Computed values

crystal & symmetry & theory & cell volume per atom [A^3/atom] \\
\hline
YAsTe & Pnma & r²SCAN+rVV10 & 25.1 \\